First-principles data

r2SCAN+rVV10 predicts that Pnma HfSi(001) on R-3m Ge4As2Te7(0001) has a shortest interatomic distance across the interface of 2.76 Å and an interface dipole potential step ΔV of -0.57 eV.
r2SCAN+rVV10 predicts that MoO3 (100) on top of cubic LaAlO3 (110) has a work of separation per unit area of 0.40 J m⁻², a shortest interatomic distance across the interface of 2.68 Å and an interface dipole potential step ΔV of 0.40 eV.